Computed values

[PBE0-D3(BJ)//ωB97X-D3(BJ)] gas-phase dissociative ionization e⁻ + HfEt(NMe2)2 → Hf(NMe2)2⁺ + C2H5 + 2 e⁻ (remark: not checked against measurements): thermochemical threshold energy at 0 K = 8.40 eV
[B2GP-PLYP-D3(BJ)//ωB97X-D3(BJ)] gas-phase DI channel e⁻ + WSCl3 → 2e⁻ + WCl3⁺ + S (remark: not checked against measurements; a ground state's spin is unsure): thermochemical threshold energy at 0 K = 13.40 eV
[CCSD(T)//ωB97X-D3(BJ)] gas-phase dissociative ionization e⁻ + Al(OEt)2 → Al(OEt)⁺ + OEt + 2 e⁻ (remark: not checked against measurements; a structure keeps a stray imaginary mode): thermochemical threshold energy at 0 K = 11.38 eV
[r²SCAN-D4//ωB97X-D3(BJ)] the gas-phase dissociative electron attachment e⁻ + GaCl2(NSi2H6) → GaCl(NSi2H6)⁻ + Cl (remark: not checked against measurements): thermochemical threshold energy at 0 K = 1.38 eV
[ωB97M-V//ωB97X-D3(BJ)] gas-phase ion-pair formation e⁻ + SiMeBr → SiBr⁺ + CH3⁻ + e⁻ (remark: not checked against measurements): thermochemical threshold energy at 0 K = 10.21 eV
[ωB97M-V//ωB97X-D3(BJ)] gas-phase dissociative electron attachment e⁻ + AsH2(NEtMe) → AsH2 + NEtMe⁻ (remark: not checked against measurements): thermochemical threshold energy at 0 K = 1.64 eV
[ωB97M-V//ωB97X-D3(BJ)] gas-phase ion-pair formation e⁻ + Htriaz → triaz⁺ + H⁻ + e⁻, parent molecule: 1,3-diisopropyltriazene, triaz: the neutral radical of the 1,3-diisopropyltriazenido ligand (remark: not checked against measurements): thermochemical threshold energy at 0 K = 9.74 eV
[CCSD(T)//ωB97X-D3(BJ)] the gas-phase dissociative ionization e⁻ + Si(NH2)3 → Si(NH2)2 + NH2⁺ + 2 e⁻ (remark: not checked against measurements): thermochemical threshold energy at 0 K = 13.48 eV
[CCSD(T)//ωB97X-D3(BJ)] the gas-phase ion-pair formation e⁻ + GaBr3(C2H4) → GaBr2(C2H4)⁺ + Br⁻ + e⁻ (remark: not checked against measurements): thermochemical threshold energy at 0 K = 7.19 eV
[CCSD(T)//ωB97X-D3(BJ)] the gas-phase dissociative ionization e⁻ + Y(SiH3)3 → Y(SiH3)2⁺ + SiH3 + 2 e⁻ (remark: not checked against measurements; a ground state's spin is unsure): thermochemical threshold energy at 0 K = 8.76 eV
[PBE0-D3(BJ)//ωB97X-D3(BJ)] gas-phase ion-pair formation e⁻ + InH(OtBu) → InH⁻ + OtBu⁺ (rearranged) + e⁻ (remark: not checked against measurements): thermochemical threshold energy at 0 K = 7.41 eV
[PBE0-D3(BJ)//ωB97X-D3(BJ)] gas-phase dissociative ionization e⁻ + BMe(NMe2) → BMe⁺ + NMe2 + 2 e⁻ (remark: not checked against measurements): thermochemical threshold energy at 0 K = 12.86 eV